{"formula": "chd adsorbed on Rh(111) precovered with 11.9 H per nm²", "case": "1.01 nm² cell, chd: 1,3-cyclohexadiene", "xc": "rev-vdW-DF2", "shortest interfacial C–Rh bond, adsorbate C to surface Rh [angstrom]": 2.14, "r_max(C–C), adsorbate-internal bonds [angstrom]": 1.53}